Crystal, System, Theory, Remark, Result
the aqueous cleavage of the Ga-P bond of Ga(OH)2(H2O)-PH2 (a cluster model of GaP) by HF, "3 further explicit waters, etchant at 1 mol/L, direct path with no adduct", r2SCAN-D4/SMD//B3LYP-D4, this method missed its lab check; includes the metal's uptake of water; the metal may hold too few waters, "Gibbs energy of the reactant complex relative to the separated reactants (25 °C) -22.1 kJ/mol; Gibbs energy of the first transition state relative to the separated reactants (H transfer, 25 °C) 23.5 kJ/mol; Gibbs energy of the intermediate relative to the separated reactants (with the bond whole and no new group other than water on the metal, 25 °C) -3.2 kJ/mol; Gibbs energy of the second transition state relative to the separated reactants (Ga-F forms, Ga-P breaks and H transfer, 25 °C) 24.6 kJ/mol; Gibbs energy of the product complex relative to the separated reactants (25 °C) -35.0 kJ/mol"
aqueous cleavage of the Si-P bond of Si(OH)3-PH2 (a cluster model of phosphorus-doped silicon) by HF, "microsolvated by 3 extra waters, 1 mol/L etchant, associative route", ωB97M-V/SMD//B3LYP-D4, this method missed its lab check; the change with temperature is unreliable, "Gibbs energy barrier at 80 °C (largest rise from the reactants or any minimum reached first) 71.8 kJ/mol; log10 of the Eyring rate per bond in s⁻¹ (80 °C, 1 mol/L of etchant) 2.3"
Li/Hf co-substituted wurtzite AlN with cation-site fractions of 12.5% Li and 25% Hf, "σ = 0, Al30Hf12Li6N48 SQS (one configuration), lowest path found for P reversal of 48 f.u., no constraint on the path", r²SCAN, not checked against measurements, switching barrier 41.2 meV per formula unit
"reconstructed amorphous SiO2 with OH, plus 0.7 HF per nm²", "recoil ejection of SiF(OH) from the surface, single trajectory, 15.68 eV kick to the whole SiF(OH) group along the outward normal (2 Si-O surface bonds, Si 2.58 Å below the topmost atom), 1.45 nm² cell at 0 K, fragment taken as the kicked atoms with the ligands they carried, less any lost on the way", r2SCAN molecular dynamics, a learned potential made the glass, rise of the departing fragment (at 7.88 fs) 0.52 Å; rise of the departing fragment (at 17.37 fs) 1.06 Å; rise of the departing fragment (at 29.22 fs) 1.55 Å; rise of the departing fragment (at 46.73 fs) 2.00 Å; rise of the departing fragment (at 75.65 fs) 2.51 Å; rise of the departing fragment (at 110.39 fs) 3.01 Å
amorphous 5:1:3 indium-gallium-zinc oxide, "O atom (bonded to 2 In, 1 Ga and 1 Zn at 1.89 to 2.22 Å), sample 6, generated by quenching, no defect introduced", r²SCAN, such values missed their lab check; a learned potential made the glass, quadrupole coupling C_Q of ¹⁷O 3.66 MHz; field-gradient asymmetry η 0.34
gas-phase ligand exchange between MoO2Br2 and TiCl4 to form MoO2BrCl and TiBrCl3, -, ωB97X-D3(BJ), -, "transition-state entropy at 298 K and 1 bar (relative to the separated reactants, singlet path, step 1 of 2) -173.0 J/(mol K); zero-point contribution to the transition-state enthalpy (relative to the separated reactants, singlet path, step 1 of 2) 1.8 kJ/mol"
diamond-cubic germanium, "substitutional platinum, at the measured lattice, charge +1, spin 1/2, about C3v symmetry, nucleus: Ge with 4 Ge at 2.45 Å, 7.97 Å from the atom with the most spin, mean of 3 alike", r2SCAN on HSE06 geometries, "sensitive to the k-mesh; rough, as it's sensitive to the k-mesh; the isotropic part lacks core polarization", isotropic ⁷³Ge hyperfine coupling a -8.50 MHz; axial ⁷³Ge hyperfine coupling b (A∥ = a + 2b) -0.59 MHz
substitutional point defect Nb_N in an unsupported h-BN monolayer, -, dielectric-dependent range-separated hybrid r2SCAN, -, most stable charge with Fermi level in mid gap 0.00 e; highest stable charge 1 e; lowest stable charge -1 e
"initially bare MgO(100), after replacing 5.7 O per nm² by 2 Cl each", "periodic surface cell, 1.41 nm² in area", r2SCAN+rVV10, "a rebuilt layer, which a real surface needn't reach; from a provisional projection", mean ICOHP of the intact back bonds to O before the modification (lifted surface Mg bonded to 5 Cl of the added atoms) -1.41 eV; mean ICOHP of the intact back bonds to O after the modification (lifted surface Mg bonded to 5 Cl of the added atoms) -1.16 eV
beta-ZrF4 (100), "reaction Zr(acnac)3* + F* → Zr vacancy + ZrF(acnac)3(g) (acnac = 4-iminopent-2-en-2-olate) at a top Zr atom (originally bonded to 6 F), periodic surface cell, 1.54 nm² in area", r2SCAN+rVV10, not checked against measurements; a state may be metastable; crowded by its periodic images, desorption energy of the etch product 3.37 eV
amorphous In-Zn oxide (In:Zn = 1:5), "O atom (bonded to 1 In and 2 Zn; 3.05 Å from the defect) at interstitial H (charge -1; as a hydroxyl; nearest metals Zn at 2.3 Å, Zn at 2.5 Å, Zn at 2.5 Å, Zn at 2.5 Å and In at 2.8 Å)", LAK on r2SCAN geometries, "such values missed their lab check; a learned potential made the glass; it may ionize in a larger cell; metals trap two of the electrons, and in HSE06 such forms are almost never as stable as charge +1; includes a lasting rearrangement of the glass", quadrupole coupling C_Q of ¹⁷O 3.20 MHz
amorphous 2:1:3 indium-gallium-zinc oxide, "O atom (bonded to 3 In and 1 Ga at 1.92 to 2.31 Å), sample 7, generated by quenching, no defect introduced", HSE06 on r2SCAN geometries, such values missed their lab check; a learned potential made the glass, quadrupole coupling C_Q of ¹⁷O 2.50 MHz